First-principles data

orthorhombic ordered Cs₁.₅Na₀.₅Te in #72 was studied in r²SCAN+rVV10, where its energy above the convex hull equals 47 meV atom⁻¹, its cohesive energy Ec equals 2.61 eV atom⁻¹, its crystal density equals 3.97 g/cc and its formation energy E_f calculated with spin–orbit coupling (SOC) equals -1.198 eV atom⁻¹.
Within DFT-r2SCAN, hexagonal CsNaO₄Se in #173 is found to have an energy above the convex hull of 20 meV atom⁻¹, a cohesive energy Ec of 3.74 eV atom⁻¹ and a crystal density of 3.47 g/cc.